Calculated properties

Crystal; Method; Remark; Reaction energy for separately adsorbed reactants and products [eV]
elementary step CH₃C(C)CCH₂* + O* → CH₃C(C)CCH* + OH* on Ru(0001); r²SCAN+rVV10//rev-vdW-DF2; not checked against measurements; 0.42
decomposition of surface-bound CHNH₂ to surface-bound CHNH and hydrogen adatom on Mo(110); r²SCAN+rVV10//rev-vdW-DF2; not checked against measurements; -1.28